La2CoGeO6 (R-3, rhombohedral) was studied in HSE06 hybrid DFT, where its calculated band gap equals 4.33 eV.

RbPbAuS2 (Cmme) was studied in r²SCAN shifted to the HSE06 gap with spin–orbit coupling, where its refractive index at 589 nm (along a) equals 3.00, its refractive index at 589 nm (along b) equals 2.92 and its refractive index at 589 nm (along c) equals 2.90.

Within r²SCAN+U shifted to the HSE06 gap, LuTiO3 perovskite is found to have a refractive index at long wavelengths of 2.22, an electronic permittivity of 4.95, a refractive index at 589 nm of 2.42, a birefringence at long wavelengths of 0.110, a birefringence at 589 nm of 0.233 and an onset of direct absorption at 1 per μm of 2.47 eV.

Within r2SCAN meta-GGA, SrPd5In7 (Imm2, orthorhombic) is found to have an absorption of a small sphere in water (400 to 700 nm) of 20 μm²/μm³ and an absorption of a small sphere in water (700 to 1350 nm) of 4.2 μm²/μm³.

Within r2SCAN meta-GGA, Y6IrSe5 (C2/m) is found to have a colour CIELAB (L*) of 57, a colour CIELAB (a*) of 9, a colour CIELAB (b*) of 0.00 and a colour CIELAB (C*) of 9.

TiVAl6 (P4/mmm, tetragonal) was studied in r2SCAN meta-GGA, where its interband ε2 (0.5 eV) equals 67, its interband ε2 (0.75 eV) equals 48, its interband ε2 (1 eV) equals 31, its interband ε2 (1.25 eV) equals 23, its interband ε2 (1.5 eV) equals 19 and its interband ε2 (2 eV) equals 21.

Np2PuF11 (Ibam, orthorhombic) was studied in r²SCAN+U, where its net moment equals 0.79 μB/atom.

CdMnSe2 (P3m1, trigonal) was studied in r²SCAN+rVV10, where its electron density of states mass equals 0.20 m_e, its effective density of conduction states at 300 K equals 2.2e+18 per cm³, its distance to the next conduction band of its spin equals 0.72 eV, its hole mass equals 1.8 m_e, its hole density of states mass equals 2.5 m_e and its effective density of valence states at 300 K equals 9.6e+19 per cm³.